First-principles data

| Crystal | Space group | Functional | Result |
|---|---|---|---|
| Cs$_2$NaGdAt$_6$ | Fm$\bar{3}$m | r2SCAN+rVV10 | atomic volume 48.5 Å3/atom |
| yttrium platinum zinc silicide (Y$_3$PtZn$_3$Si$_2$) | P$\bar{6}$2m | r2SCAN meta-GGA | C$_{11}$ 143 GPa; C$_{12}$ 38.6 GPa; C$_{13}$ 90.5 GPa; C$_{33}$ 152 GPa; C$_{44}$ 81.4 GPa |
| Heusler LiNi$_2$Ge | - | r2SCAN meta-GGA | C$_{11}$ 160 GPa; C$_{12}$ 142 GPa; C$_{44}$ 111 GPa |
| Fe$_2$Rh$_3$Cu intermetallic | P$\bar{3}$m1 | r2SCAN meta-GGA | N(E$_F$) 0.63 per eV per atom |
| Sr$_2$TeBrCl | C2/m | r2SCAN+rVV10 shifted to the HSE06 gap | index of refraction at 589 nm along a principal axis tilted 47° from a 1.92; n(589 nm) at 30° from c 1.98; refractive index along the b axis at 589 nm 2.01 |
| MnCo3N | Pm-3m | r2SCAN meta-GGA | ε$_2$^inter(0.5 eV) 11; ε$_2$^inter(0.75 eV) 12; ε$_2$^inter(1 eV) 16; ε$_2$^inter(1.25 eV) 17; ε$_2$^inter(1.5 eV) 17; ε$_2$^inter(2 eV) 17 |
| cesium manganese bromide (Cs$_3$Mn$_2$Br$_7$) | I4/mmm | r2SCAN+U+rVV10 | Bader partial charge averaged over Cs sites 0.85 e; Bader partial charge averaged over Mn sites 1.37 e; Bader partial charge averaged over Br sites -0.75 e |
| thallium neptunium fluoride (Tl$_2$NpF$_6$) | Cmcm | r2SCAN shifted to the HSE06 gap | photon energy at which the direct absorption coefficient reaches 1 μm⁻¹ 4.01 eV; theoretical absorption onset relative to the band gap 0.23 eV; photon energy at which the direct absorption coefficient reaches 10 μm⁻¹ 5.63 eV; direct contribution to the absorption coefficient at 589 nm 0.00 per μm; η$_{max}$ of an ideal 0.5 μm thick solar cell (direct transitions only) 0.0 % |
| Mg$_{14}$HfZn intermetallic | P$\bar{6}$m2 | r2SCAN meta-GGA | unscreened intraband plasma energy 4.04 eV; smallest principal Drude plasma energy ħω_p 3.19 eV; lowest-energy plasmon 11.35 eV; Q$_{LSP}$ (−ε′/ε″) at 633 nm 1.3; α$_s$ (opaque sample) 19 %; fraction of daylight transmitted by a 10-nm-thick film 21 % |
| Mg$_3$Ag$_3$Zn$_2$ intermetallic | Immm | r2SCAN meta-GGA | enthalpy of formation -0.14 eV/atom |
| TiVAl$_2$ intermetallic | I4/mmm | r2SCAN meta-GGA | logarithmic volume derivative of the magnetic moment 3.27; bulk modulus 115 GPa |
| barium yttrium palladium oxide (BaY$_2$PdO$_5$) | P4/mbm | r2SCAN meta-GGA | Bader partial charge averaged over Ba sites 1.54 e; Bader partial charge averaged over Y sites 2.20 e; Bader partial charge averaged over Pd sites 0.74 e; Bader partial charge averaged over O sites -1.33 e |